First-principles data

Task: estimate the r²SCAN with HSE06 band edges result for chromium at the zinc position in zinc-blende ZnS in F-43m (with the pure elements as reservoirs) (remark: not checked against measurements).
Answer: formation energy (EF = Eg/2) 1.06 eV and energetically most favorable charge state, Fermi level halfway between VBM and CBM 0.00 e

Q: What does rev-vdW-DF2 with HSE06 band edges give for zirconium at the barium position in rhombohedral barium metatitanate (with the pure elements as reservoirs) (remark: not checked against measurements)?
A: The formation energy (EF = Eg/2) is -0.65 eV and the energetically most favorable charge state, Fermi level halfway between VBM and CBM is 2 e.

Task: estimate the r²SCAN with HSE06 band edges result for interstitial Co in CaF2 in Fm-3m (with the pure elements as reservoirs) (remark: a lower state may be missing; an unsure finite-size correction; not checked against measurements).
Answer: formation energy (EF = Eg/2) 2.85 eV and energetically most favorable charge state, Fermi level halfway between VBM and CBM 2 e

Q: What does HSE06 give for Ni on Mg's site in Mg3CdTe4 in P-43m (an ordered alloy, with the pure elements as reservoirs) (remark: a hybrid suits this metal reservoir poorly; not checked against measurements)?
A: The formation energy (EF = Eg/2) is 1.73 eV, the energetically most favorable charge state, Fermi level halfway between VBM and CBM is 0.00 e, the charge-state 0 formation energy (EF at the VB maximum) is 1.73 eV and the charge-state -1 formation energy (EF at the VB maximum) is 3.41 eV.